First-principles data

compound & symmetry & theory & result \\
\hline
Ag5Au6Ga & Cmmm & r2SCAN & states at Fermi level with spin-orbit coupling 0.31 per eV per atom \\
Pt1 Y1 & Cmcm & r2SCAN & states at Fermi level with spin-orbit coupling 0.68 per eV per atom; cohesive energy with spin-orbit coupling 5.92 eV/atom \\
BaLa3Te4 & Cmmm & r2SCAN+rVV10 & states at Fermi level with spin-orbit coupling 0.58 per eV per atom \\
La4IrAu2 & C2/m & r2SCAN & states at Fermi level with spin-orbit coupling 0.91 per eV per atom \\
Mg2 Pd1 Sn1 & Pmmn & r2SCAN & states at Fermi level with spin-orbit coupling 0.22 per eV per atom \\
Hf1 Si1 Ti1 & P-62m & r2SCAN & states at Fermi level with spin-orbit coupling 0.43 per eV per atom; cohesive energy with spin-orbit coupling 5.90 eV/atom \\
Fr4Ag3F10 & I4/mmm & r2SCAN & states at Fermi level with spin-orbit coupling 0.22 per eV per atom \\
full-Heusler Ir$_2$MnAl & - & r2SCAN & states at Fermi level with spin-orbit coupling 0.47 per eV per atom; cohesive energy with spin-orbit coupling 5.63 eV/atom \\